Calculated properties

Within r2SCAN+rVV10, a tungsten vacancy close to the a-HfO$_2$/ML-WSe$_2$ interface (3.2 Å into the monolayer WSe2 from interface 2, at a site bonded to 6 Se, Fermi level at the VBM of monolayer WSe2, against bcc W) (remark: one site in one model; a broken-symmetry spin state; not checked against measurements) is found to have a defect formation energy in charge state -2 of 5.92 eV.